| crystal | symmetry | theory | density of states within about 0.2 eV of the Fermi level [states/eV per atom] |
|---|---|---|---|
| orthorhombic NbVFe | Imma, orthorhombic | DFT-HSE06 | 0.485 |